aluminium chloride (Fddd) by DFT (r2SCAN) → shear modulus 16 GPa, Young's modulus 41 GPa
CaMnAlF<sub>7</sub> (P2/m) by r2SCAN+U → shear modulus 35 GPa, Young's modulus 90 GPa
Gd<sub>2</sub>Fe<sub>3</sub>Ni<sub>7</sub> (P2/m) by DFT (r2SCAN) → shear modulus 67 GPa, Young's modulus 174 GPa
Na<sub>4</sub>UO<sub>5</sub> (I4/m) by r2SCAN+rVV10 → shear modulus 44 GPa, Young's modulus 107 GPa
AgCu2TaSe4 (P-42m) by r2SCAN+rVV10 → shear modulus 18 GPa, Young's modulus 47 GPa
TiTaO4 (Cmmm) by DFT (r2SCAN) → shear modulus 96 GPa, Young's modulus 250 GPa
Ni2(AsO4)Cl (I41/amd) by r2SCAN+U → shear modulus 54 GPa, Young's modulus 143 GPa
L12 VNi3 (Pm-3m) by DFT (r2SCAN) → shear modulus 91 GPa, Young's modulus 241 GPa